{"formula": "alpha-Al2O3", "case": "Mg_Al-La_Al, q = -1", "xc": "r2SCAN", "net Bader charge of one aluminum atom located 4.1 Å from the centre of the defect [e]": 2.51}
{"formula": "F-covered AlN(0001) (3 F per 4 topmost Al)", "case": "surface Al atom (bonded to F and 3 N; 1.7 Å below the adsorbate-free surface's top heavy atom; one of 2 alike) beside intact adsorbed SiCl4, adsorbed at a surface density of 1.00 × 10¹⁴ per cm²", "xc": "r2SCAN on r2SCAN+rVV10 geometries", "remark": "the slab has an unscreened polarization field; at best metastable, as a reacted form is lower; a bond of the surface opens", "ground-state QTAIM charge of Al [e]": 2.43, "Bader charge on Al in the core-hole state, including the charge of the hole [e]": 2.79}